First-principles data

According to PBEsol, Nb2Rh5Pt5 in C2/m has a volume of 14.6 Å³/atom.

At the PET-OMAD-S (machine-learned potential) level, scandium selenide (Sc<sub>2</sub>Se<sub>3</sub>) in #11 shows a volume of 23.7 Å³/atom.